{"formula": "zincblende AsGa", "sg": "F4̄3m, cubic", "case": "gallium-oxygen pair (GaAs–OAs), in its lowest form at each charge", "xc": "HSE06", "(0/-) charge transition level above the VBM [eV]": 0.50, "pressure dependence of the (0/-1) level above EV, d(ET − EV)/dP [meV/GPa]": -12, "rate of change with pressure of EC − ET for the (0/-1) level [meV/GPa]": 130}
{"formula": "free-standing 1T-HfS₂ monolayer with Al at the S site", "xc": "r²SCAN+rVV10", "remark": "a carrier spreads over the cell; such values missed their lab check", "(2+/+) charge transition level above the VBM [eV]": 1.03, "(2+/+) charge transition level below the CBM [eV]": 0.60, "(+2/+1) transition level referenced to vacuum [eV]": -5.68}
{"formula": "cubic O₃Y₂", "case": "substitutional silicon impurity at the yttrium site (SiY), on the Y site with 6 O neighbours at a mean 2.28 Å, net spin 1 μB at charge +2 and 0 μB at charge +1", "xc": "DD-r²SCAN", "(2+/+) charge transition level above the VBM [eV]": 1.45, "(2+/+) charge transition level below the CBM [eV]": 5.36}
{"formula": "alpha-Al2O3", "sg": "R-3c", "case": "C on Al's site next to Y on Al's site, in its lowest form at each charge", "xc": "HSE06", "remark": "not checked against measurements", "(+/0) charge transition level above the VBM [eV]": 4.68, "pressure dependence of the (+1/0) level above EV, d(ET − EV)/dP [meV/GPa]": -11, "rate of change with pressure of EC − ET for the (+1/0) level [meV/GPa]": 62}
{"formula": "Al₂MgO₄ spinel", "sg": "Fd3̄m, cubic", "case": "tantalum at an interstitial site (Taᵢ)", "xc": "HSE06", "remark": "a lower state may be missing; spin-orbit coupling matters here, and is left out; less sure for a partly filled d or f shell; an unsure finite-size correction; the host's gap may be too narrow; this method missed its lab check", "(5+/4+) charge transition level above the VBM [eV]": 2.63, "(5+/4+) charge transition level below the CBM [eV]": 4.56}
{"formula": "wurtzite GaN", "sg": "P63mc", "case": "Ge on Ga's site next to Li on Ga's site, net spin 2 μB at charge +1 and 1 μB at charge 0", "xc": "r2SCAN", "remark": "one charge would lose its carrier to a band; this method missed its lab check", "(+/0) charge transition level above the VBM [eV]": -0.07, "(+/0) charge transition level below the CBM [eV]": 2.43}
{"formula": "fluorite CaF₂", "case": "substitutional lanthanum impurity at the calcium site (LaCa), net spin 0 μB at charge +1 and 1 μB at charge 0", "xc": "DD-r²SCAN", "(+/0) charge transition level above the VBM [eV]": 10.95, "(+/0) charge transition level below the CBM [eV]": 1.81}
{"formula": "Al7BN8", "sg": "Cm", "case": "Er on B's site, an ordered alloy", "xc": "r²SCAN with HSE06 band edges + a polaron self-interaction correction", "remark": "the carriers may be the host's own; a charge may not be stable; the host's gap may be too narrow; 4f levels left out", "(+/0) charge transition level above the VBM [eV]": 0.07, "(+/0) charge transition level below the CBM [eV]": 5.02}